Simulation summary

Co2Ni3(10-11) [R-3m], film thickness 8.4 Å
functional: r²SCAN
surface energy per unit area: 2.59 J/m2